| compound | case | functional | remark | IR intensity per cell with the field normal to the surface [km/mol] |
|---|---|---|---|---|
| SiO₂(101) (α-cristobalite, 4.9 single silanols/nm²) | band of the O-H stretch of hydrogen-bonded OH bonded to Si (the higher in wavenumber of 2 such; one mode per cell) at the reacting site after the step Ru(chd)(CO)3 → Ru(chd)(CO)2* + CO (chd = 1,3-cyclohexadiene), 1.6 nm² supercell | PBEsol | not checked against measurements; the product may have lower forms | 110 |